DFT results

hexagonal Sb2Te (P-3m1) was studied in HSE06, intrinsic part, bands filled at 300 K, where its spin Hall conductivity σSH from the HSE06 hybrid functional equals 307 ħ/e S/cm and its unconventional spin Hall conductivity (HSE06, spin polarisation along the spin flow) equals 168 ħ/e S/cm.
Within HSE06, intrinsic part, bands filled at 300 K, YTe3 (Cmcm) is found to have a spin Hall conductivity σSH from the HSE06 hybrid functional of 95 ħ/e S/cm and an unconventional spin Hall conductivity (HSE06, spin polarisation along the spin flow) of 130 ħ/e S/cm.